DFT results

DFT (PBEsol) predicts that randomly placed S atoms on N sites in HfN (Fm-3m) (12.0 per 100 lattice sites, or 24% of the N sites) has a typical S–S nearest-neighbor distance of 3.12 angstrom, a typical separation of S from its nearest N neighbour of 3.21 angstrom, a typical separation of S from its nearest Hf neighbour of 2.43 angstrom, a typical N–N nearest-neighbor distance of 3.18 angstrom, a typical separation of N from its nearest Hf neighbour of 2.19 angstrom and a typical Hf–Hf nearest-neighbor distance of 3.02 angstrom.